Formula; Symmetry; Case; Method; Remark; Result
BiFeO3 (11-20)/InGaP2 (112) [zincblende (110)] stack; -; -; r2SCAN+rVV10; -; "work of interfacial separation 1.21 J m⁻²; interfacial dipole energy -0.92 eV"
tetragonal Al2 Fe1 Ru1; I4/mmm, #139; -; r2SCAN; -; "mean Fe Bader volume 14.9 Å3; mean Ru Bader volume 25.5 Å3; mean Al Bader volume 6.0 Å3"
orthorhombic Ba1 Cu1 S1 Te2 Y1; Cmcm, #63; -; r2SCAN + SOC; The undoped crystal's own electrons and holes change the coefficient by 10 μV/K or more up to 10¹⁹ per cm³ at 900 K, and the second set's often at heavier doping and lower temperature too. Those values hang on the gap, and on giving electrons and holes the same relaxation time. r2SCAN usually makes a gap too narrow. HSE06 gives these bands a gap of 1.06 eV; intrinsic carrier density at 300 K 1.7e+13 per cm³
orthorhombic As1 Au1 F7; Imma, #74; -; r2SCAN; -; "EFG V_zz (Au) 22.8 ×10²¹ V/m²; asymmetry parameter η of the Au EFG tensor 0.52; absolute value of eQV_zz/h at the gold nucleus 301 MHz; highest ν_NQR(Au) 157 MHz"
FeB (001)/hexagonal CuAlO2 (10-10) stack; -; -; r2SCAN+rVV10; -; "shortest film–substrate distance 1.91 Å; interfacial dipole energy 0.91 eV"
monoclinic HfO2; -; pair made of a Ba atom occupying a Hf lattice site and a C atom occupying an O lattice site; HSE06; -; "binding energy of the complex (energy cost of separating the pair) for E_F at midgap 3.42 eV; binding energy of the complex (energy cost of separating the pair) for E_F at the CBM -1.74 eV"
monoclinic Au2 F1; C2, #5; -; r2SCAN; -; "EFG V_zz (Au) -12.9 ×10²¹ V/m²; asymmetry parameter η of the Au EFG tensor 0.12; absolute value of eQV_zz/h at the gold nucleus 171 MHz; highest ν_NQR(Au) 85.6 MHz"
cubic O2 Po1; Fm-3m, #225; O self-interstitial, growth conditions giving the lowest defect formation energy; r2SCAN with HSE06 band edges; further charges may be stable; ΔH_f (E_F = E_VBM + E_g/2) 1.12 eV
CuS (0001)/Cu2GeTe3 (101) stack; -; -; r2SCAN+rVV10; -; "work of interfacial separation 0.83 J m⁻²; shortest film–substrate distance 2.35 Å"
orthorhombic Cu2 Mn1 O7 Sr2 Y1; Ima2, #46; -; r2SCAN; -; Curie–Weiss temperature -18 K
monoclinic Ca4 Cu1 Ir1; C2/c, #15; 193Ir Mössbauer spectrum; r2SCAN; -; "ΔE_Q(Ir) -4.64 mm/s; EFG V_zz (Ir) -29.9 ×10²¹ V/m²; asymmetry parameter η of the Ir EFG tensor 0.17"
orthorhombic P2 S6 Ti1; Fdd2, #43; -; r2SCAN; -; "root-mean-square displacement of titanium atoms along a at 298 K 0.150 Å; u_rms(Ti) along b at 298 K 0.131 Å; root mean square atomic displacement (Ti, ∥ c, 298 K) 0.115 Å; root-mean-square displacement of phosphorus atoms along a at 298 K 0.148 Å; u_rms(P) along b at 298 K 0.129 Å; root mean square atomic displacement (P, ∥ c, 298 K) 0.121 Å"
orthorhombic Cu2 O3; Fdd2, #43; holes; HSE06 + SOC; The holes are so heavy that they may hop rather than move in bands, which the calculation assumes; "S (300 K, doping 1e+18 cm⁻³) 782 μV/K; S (300 K, doping 1e+19 cm⁻³) 584 μV/K; S (300 K, doping 1e+20 cm⁻³) 387 μV/K; S (300 K, doping 1e+21 cm⁻³) 204 μV/K"
monoclinic Mg1 Ni2 O4; C2/m, #12; -; HSE06; -; calculated energy band gap 1.42 eV
Rb2SnAs2; Ibam; holes; HSE06 + SOC; -; "S (600 K, doping 1e+18 cm⁻³) 660 μV/K; S (600 K, doping 1e+19 cm⁻³) 462 μV/K; S (600 K, doping 1e+20 cm⁻³) 271 μV/K; S (600 K, doping 1e+21 cm⁻³) 116 μV/K"
monoclinic Ce1 H4 Ir1; C2/c, #15; -; r2SCAN; -; "EFG V_zz (Ir) 83.3 ×10²¹ V/m²; asymmetry parameter η of the Ir EFG tensor 0.04; absolute value of eQV_zz/h at the iridium nucleus 1644 MHz; highest ν_NQR(Ir) 822 MHz"